Computed values

amorphous GaZnO_x (Ga/Zn = 1/2), O atom (bonded to 1 Ga and 3 Zn; 2.76 Å from the defect) at an O vacancy holding one H (charge -1; as H on metal; the missing O was bonded to 1 Ga and 3 Zn; nearest metals Zn at 1.5 Å, Zn at 1.6 Å, Zn at 1.8 Å, Zn at 2.0 Å and Zn at 3.3 Å) | LAK on r²SCAN geometries (remark: such values missed their lab check; a learned potential made the glass; metals trap two of the electrons, and in HSE06 such forms are almost never as stable as charge +1) | NQCC C_Q for ¹⁷O -1.77 MHz